1. reaction [Mn(H2O)6]²⁺ + H2PO4⁻ ⇌ [Mn(H2PO4)(H2O)5]⁺ + H2O in aqueous solution, ligand, in any protonation state: phosphate: r2SCAN-D4/SMD//B3LYP-D4 with no outer waters (remark: the same calculation in ωB97M-V/SMD missed its lab check; the method's mean absolute error on like measurements is 8.8 log units) log K for binding at 25 °C 5.9
2. Si(111) with each surface Si atom capped by one hydrogen atom, reaction Si-H* + AlMe2(OiPr) → Si-AlMe(OiPr)* + CH4 (ligand exchange on a hydrogen-ended surface), periodic cell with a 1.15 nm² cross section: r2SCAN+rVV10 (remark: not checked against measurements) reactant adsorption energy (negative if bound) -0.49 eV, ΔE_rxn (separated reactants → separated products) -0.71 eV, reaction energy ΔEr before product desorption, referenced to the separated reactants -0.88 eV, desorption energy E_des of the gaseous product 0.17 eV